## m-HfO2, S_O–N_O, most stable geometry for each charge state
HSE results
remark: not checked against measurements
ΔV_rel (q = +1, E_F = E_V): 6.9 Å³
V_rel (q = +1, E_F = CBM): 7.0 Å³
dE_f/dε_∥ ((001) biaxial strain, tension positive, charge state +1, E_F = E_VBM): -240 meV/%
formation energy strain slope, uniaxial tension ∥ [100], q = +1, E_F − E_VBM = 0: -32 meV/%